Simulation summary

1. SiSn in Pnnm, no. 58, (110) surface, H-terminated 9.8 Å slab: MACE-MPA-0 (machine-learned potential) surface energy referenced to the bulk and molecular H2 0.315 J/m2
2. SnGe2 in I4_1/amd, no. 141, (001) surface, H-terminated 4.5 Å slab: PBEsol surface energy referenced to the bulk and molecular H2 0.432 J/m2
3. SnGe in P63/mmc, (10-10) surface, 11.2 Å film, hydrogen-capped: PBEsol surface energy referenced to the bulk and molecular H2 0.370 J/m2
4. SnGe3 in Pmm2, no. 25, (110) surface, H-terminated 10.6 Å slab: PBEsol surface energy referenced to the bulk and molecular H2 0.433 J/m2
5. Ge4Si in C2/m, no. 12, (100) surface, H-terminated 5.7 Å slab: vdW-DF (remark: doubtful: it includes the strain energy of another functional's geometry) surface energy referenced to the bulk and molecular H2 0.439 J/m2
6. SnGe5 in P2_1/m, no. 11, (010) surface, H-terminated 4.1 Å slab: PBEsol surface energy referenced to the bulk and molecular H2 0.323 J/m2
7. Ge5Si in P2_1, no. 4, (001) surface, H-terminated 11.8 Å slab: PBEsol (remark: doubtful: the cells may differ in a second way, such as a distortion that only some of them made, so their differences needn't come from the stated change) surface energy referenced to the bulk and molecular H2 0.401 J/m2
8. Ge in P43212, (100) surface, 8.9 Å film, hydrogen-capped: PET-OMat-S (machine-learned potential) surface energy referenced to the bulk and molecular H2 0.320 J/m2
9. Si in C2/m, no. 12, (100) surface, H-terminated 12.0 Å slab: LDA (remark: doubtful: it includes the strain energy of another functional's geometry) surface energy referenced to the bulk and molecular H2 0.010 J/m2
10. Sn2GeSi in P2_1/m, no. 11, (010) surface, H-terminated 8.6 Å slab: SevenNet-0+D3(BJ) (machine-learned potential) surface energy referenced to the bulk and molecular H2 0.334 J/m2
11. Ge3Si in I-42d, no. 122, (110) surface, H-terminated 11.9 Å slab: MACE-MPA-0 (machine-learned potential) surface energy referenced to the bulk and molecular H2 0.248 J/m2
12. Si3Ge2Sn in I-4m2, (100) surface, 8.0 Å film, hydrogen-capped: LDA (remark: doubtful: it includes the strain energy of another functional's geometry) surface energy referenced to the bulk and molecular H2 0.189 J/m2
13. Ge2Si in C2, no. 5, (100) surface, H-terminated 8.3 Å slab: PBEsol surface energy referenced to the bulk and molecular H2 0.469 J/m2